We ran LDA on K2LiSb in F-43m and found that its electron effective mass is 0.13 electron masses. We ran r2SCAN on Cs3La3TeS5 in Cm (remark: doubtful) and found that its hole mass (harmonic mean over directions) is 1.505 m_e. When Cu2CdSiSSe3 in Cm (+1.6% uniaxial strain along [100], other dimensions held) is calculated with PBEsol (remark: without LO-TO splitting), the highest zone-center phonon is 443 cm⁻¹. When ZrPd4Pt4 in Cm is calculated with PET-OMat-S (machine-learned potential), the bulk modulus is 195 GPa. We ran PBEsol+DMFT on NaFeO3 in R-3 and found that its computed band gap is 1.4 eV. We ran OFR2 on GeSi9 in R3m and found that its hole mass (harmonic mean over directions) is 0.218 m_e. We ran HSE06 on BaSnWO6 in P312 and found that its computed smallest direct gap is 4.026 eV and its hole mass (harmonic mean over directions) is 1.929 m_e. When Sn2GeSi5 in Pm is calculated with PBEsol, the shear modulus (Hill average) is 41.17 GPa, the Young's modulus (Hill average) is 103.3 GPa, the Poisson's ratio (Hill average) is 0.254, the Vickers hardness (empirical estimate) is 6.216 GPa, the longitudinal speed of sound in a polycrystal is 5.622 km/s and the transverse speed of sound in a polycrystal is 3.227 km/s.